Calculations on ScGaN2 in R-3m with HSE06 yield a calculated E_gap of 2.66 eV.
Calculations on CSi₂N₄ in P2₁/m (+1% strain applied along the [010] axis) with RPBE yield a calculated E_gap of 1.94 eV.